First-principles data

We ran DFT (PBEsol) on SnSi₃ (space group P3m1, #156) (-1.6% uniaxial strain along [11-20]) (remark: doubtful: it includes the strain energy of another functional's geometry) and found that its E_strain is 3.590 meV atom⁻¹.
When zinc-blende GaSb (-1.6% uniaxial strain along [001]) is calculated with PET-OMAD-S+D3(BJ) (machine-learned potential), the E_strain is 0.963 meV atom⁻¹ and the uniaxial stress (tension positive) is -0.690 GPa.
When TiSi2C3 (space group I-4m2) (+1% biaxial strain in the (001) plane) is calculated with PET-OMat-S (machine-learned potential), the E_strain is 2.228 meV atom⁻¹ and the direction-averaged in-plane stress σip (positive for tension) is 3.080 GPa.
We ran DFT (PBEsol) on a sheet of CdI2 (-1.5% biaxial strain in its plane) and found that its E_strain is 3.141 meV atom⁻¹ and its mean in-plane 2D stress (positive = tensile) is -0.587 N/m.
We ran DFT (PBEsol) on Sn2Ge5Si (space group Pm) (+1.5% uniaxial strain along [100]) and found that its E_strain is 1.654 meV atom⁻¹ and its uniaxial stress (tension positive) is 1.343 GPa.
When W₃MoO₁₂ (space group P4, #75) (-1% biaxial strain in the (001) plane) is calculated with DFT (PBEsol), the E_strain is 1.594 meV atom⁻¹ and the direction-averaged in-plane stress σip (positive for tension) is -1.583 GPa.
We ran GFN1-xTB (tight binding) on an isolated sheet of ZrS₂ (+2.4% uniaxial strain in its plane, at right angles to a shortest lattice vector) and found that its E_strain is 3.367 meV atom⁻¹ and its uniaxial stress (tension positive) is 1.077 N/m.
We ran vdW-DF-cx on red HgI₂ (+1.2% biaxial strain in the (001) plane) (remark: doubtful: it relaxed to a cell whose proportions differ from the given one's by over 8%) and found that its E_strain is 0.562 meV atom⁻¹ and its direction-averaged in-plane stress σip (positive for tension) is 0.178 GPa.
When Hf₂ZrTiO₈ (space group Pm, #6) (+3% biaxial strain in the (001) plane, other dimensions held) is calculated with DFT (PBEsol) (remark: doubtful), the E_strain is 18.97 meV atom⁻¹.
We ran r2SCAN meta-GGA on Cd2HgS2Se (space group P3m1) (+0.8% biaxial strain in the (0001) plane) and found that its E_strain is 0.813 meV atom⁻¹ and its direction-averaged in-plane stress σip (positive for tension) is 0.726 GPa.
When zinc-blende BP (space group F-43m) (-3% uniaxial strain along [110]) is calculated with GFN1-xTB (tight binding), the E_strain is 11.73 meV atom⁻¹ and the uniaxial stress (tension positive) is -10.71 GPa.
When ZrSnSSe₃ (space group P3m1, #156) (+2% biaxial strain in the (0001) plane) is calculated with PBE+D3(BJ), the E_strain is 7.792 meV atom⁻¹ and the direction-averaged in-plane stress σip (positive for tension) is 2.499 GPa.
When SnSi₃O₈ (space group P2/m, #10) (+5.4% shear strain between [010] and [100]) is calculated with CHGNet 0.3.0 (machine-learned potential), the E_strain is 10.93 meV atom⁻¹ and the τ is 7.112 GPa.
When HgCl (space group I4/mmm, #139) (+2% biaxial strain in the (100) plane) is calculated with DFT-LDA, the E_strain is 2.173 meV atom⁻¹ and the direction-averaged in-plane stress σip (positive for tension) is 0.716 GPa.
We ran SevenNet-l3i5 (machine-learned potential) on Pt2Ru3 (space group I4/mmm) (-0.8% biaxial strain in the (001) plane) and found that its E_strain is 1.746 meV atom⁻¹ and its direction-averaged in-plane stress σip (positive for tension) is -2.413 GPa.
We ran DFT (PBEsol) on Na2Ge2Se5 (space group Cmcm) (-2.4% uniaxial strain along [010]) and found that its E_strain is 0.812 meV atom⁻¹ and its uniaxial stress (tension positive) is -0.321 GPa.
We ran r²SCAN+SOC on TiZrGe (space group Cmcm, #63) (+2.4% biaxial strain in the (001) plane) (remark: doubtful: it includes the strain energy of another functional's geometry) and found that its E_strain is 4.916 meV atom⁻¹.
When AlTaS₄ (space group Cmmm, #65) (+1% uniaxial strain along [100]) is calculated with MACE-MPA-0 (machine-learned potential), the E_strain is 1.229 meV atom⁻¹ and the uniaxial stress (tension positive) is 1.894 GPa.
We ran GFN1-xTB (tight binding) on SiSn (space group Fm3̄m, #225) (+1.5% biaxial strain in the (001) plane) and found that its E_strain is 7.894 meV atom⁻¹ and its direction-averaged in-plane stress σip (positive for tension) is 4.046 GPa.
When Al5As4Sb (space group I-4m2) (+0.5% biaxial strain in the (001) plane) is calculated with GFN1-xTB (tight binding), the E_strain is 0.251 meV atom⁻¹ and the direction-averaged in-plane stress σip (positive for tension) is 0.355 GPa.
We ran PET-OMat-S+D3(BJ) (machine-learned potential) on Bi₂Te₂Se (space group R3m, #160) (-1.6% uniaxial strain along [1-100]) and found that its E_strain is 0.911 meV atom⁻¹ and its uniaxial stress (tension positive) is -0.552 GPa.
When WN₂ (space group Fd3̄m, #227) (+4.5% uniaxial strain along [001], other dimensions held) is calculated with DFT (PBEsol), the E_strain is 23.54 meV atom⁻¹ and the uniaxial stress (tension positive) is 6.575 GPa.
We ran DFT (PBEsol) on ScBa₂BiO₆ (space group P4/mmm, #123) (+1.5% biaxial strain in the (001) plane) and found that its E_strain is 5.534 meV atom⁻¹ and its direction-averaged in-plane stress σip (positive for tension) is 4.101 GPa.
We ran DFT (PBE) on Ge₃Si (space group P3m1, #156) (-3% biaxial strain in the (0001) plane) and found that its E_strain is 24.07 meV atom⁻¹ and its direction-averaged in-plane stress σip (positive for tension) is -5.856 GPa.